- VHfS<sub>4</sub> in P-6m2, #187: DFT-LDA total magnetic moment per atom 0.1 Bohr magnetons per atom
- MnAs<sub>2</sub> in Pnnm, #58: HSE (remark: doubtful: the cell isn't fully relaxed) total magnetic moment per atom 1.0 Bohr magnetons per atom
- V<sub>3</sub>GaO<sub>8</sub> in Cm, #8, -3.6% uniaxial strain along [010], other dimensions held: GGA-PBEsol total magnetic moment per atom 0.2 Bohr magnetons per atom
- Fe2CuAl3 in P4/mmm, -0.75% uniaxial strain along [110]: r²SCAN total magnetic moment per atom 0.0 Bohr magnetons per atom
- Fe<sub>2</sub>Mn<sub>2</sub>Al in R-3m, #166: r²SCAN+rVV10 total magnetic moment per atom 2.3 Bohr magnetons per atom
- NiPtAl<sub>2</sub> in Fm-3m, #225, on the lattice of NiCuAl2: r²SCAN total magnetic moment per atom 0.0 Bohr magnetons per atom
- FePdPt<sub>2</sub> in P4/mmm, #123, +1.5% uniaxial strain along [110], other dimensions held: LDA+SOC total magnetic moment per atom 1.0 Bohr magnetons per atom
- ZnRhF<sub>6</sub> in R-3, #148: HISS total magnetic moment per atom 0.1 Bohr magnetons per atom
- K<sub>2</sub>BaMnBr<sub>6</sub> in P-3m1, #164: GGA-PBEsol total magnetic moment per atom 0.5 Bohr magnetons per atom
- CuSiO<sub>3</sub> (copper(II) metasilicate) in Pmma, #51, -1% biaxial strain in the (001) plane: PBEsol+SOC (remark: not the ground state) total magnetic moment per atom 0.2 Bohr magnetons per atom
- AuCoP in F-43m, #216: HSE total magnetic moment per atom 0.6 Bohr magnetons per atom
- VZnGa<sub>2</sub> in P4/mmm, #123: MS2 total magnetic moment per atom 0.3 Bohr magnetons per atom
- WRu in Pm-3m, #221: GGA-PBEsol (remark: doubtful) total magnetic moment per atom 0.4 Bohr magnetons per atom
- VMnIn<sub>2</sub> in F-43m, #216: HSE total magnetic moment per atom 2.1 Bohr magnetons per atom
- Mo<sub>2</sub>Mn<sub>3</sub>Si in R-3m, #166: PBEsol+SOC total magnetic moment per atom 0.7 Bohr magnetons per atom
- HfVI<sub>6</sub> in C2/m, #12, +1.5% biaxial strain in the (0001) plane, other dimensions held: r²SCAN+D3(BJ) total magnetic moment per atom 0.0 Bohr magnetons per atom
- corundum-type V2O3 in R-3c, +1.6% uniaxial strain along [0001]: SOGGA11 total magnetic moment per atom 0.5 Bohr magnetons per atom
- V<sub>2</sub>TiMoS<sub>8</sub> in Pmm2, #25: optB86b-vdW total magnetic moment per atom 0.1 Bohr magnetons per atom
- VWO5 in Amm2, on the lattice of RuWO5: HISS total magnetic moment per atom 0.1 Bohr magnetons per atom
- CrIr3 in P2/m: HSE (remark: not the ground state) total magnetic moment per atom 0.0 Bohr magnetons per atom
- GdYMn<sub>2</sub>Fe<sub>2</sub>Si<sub>4</sub> in C222, #21: r²SCAN (remark: doubtful) total magnetic moment per atom 1.2 Bohr magnetons per atom
- CoPt<sub>2</sub>Ni in P4/mmm, #123: r²SCAN+SOC total magnetic moment per atom 1.0 Bohr magnetons per atom
- Ni2Co3Pd in P-6m2, -1.5% biaxial strain in the (11-20) plane, other dimensions held: HSE (remark: doubtful: the run may have ended in a false, metastable or unconverged electronic or spin state) total magnetic moment per atom 1.3 Bohr magnetons per atom
- RbFeS<sub>2</sub> in C2/c, #15: r²SCAN total magnetic moment per atom 0.0 Bohr magnetons per atom
- MnHfF<sub>6</sub> in R-3, #148, on the lattice of MnTiF6: MVS total magnetic moment per atom 0.6 Bohr magnetons per atom
- Ba3VSe5 in I4/mcm: PBEsol+SOC total magnetic moment per atom 0.1 Bohr magnetons per atom
- V3S5Se in P3m1: DFT-LDA total magnetic moment per atom 0.2 Bohr magnetons per atom
- LiY<sub>2</sub>RuO<sub>6</sub> in P2<sub>1</sub>/c, #14: r²SCAN (remark: not the ground state) total magnetic moment per atom 0.3 Bohr magnetons per atom
- D019 WCo<sub>3</sub> in P6<sub>3</sub>/mmc, #194, -3% uniaxial strain along [0001], other dimensions held: GGA-PBEsol total magnetic moment per atom 0.1 Bohr magnetons per atom
- VInO2 in R-3m: rMS-RPBEl total magnetic moment per atom 0.4 Bohr magnetons per atom
- EuInAlGe<sub>2</sub> in P3m1, #156: GGA-PBEsol total magnetic moment per atom 1.4 Bohr magnetons per atom
- TaMoS<sub>3</sub>Te in P3m1, #156, +1% biaxial strain in the (0001) plane: rVV10 (remark: doubtful: two programs disagree under rVV10) total magnetic moment per atom 0.1 Bohr magnetons per atom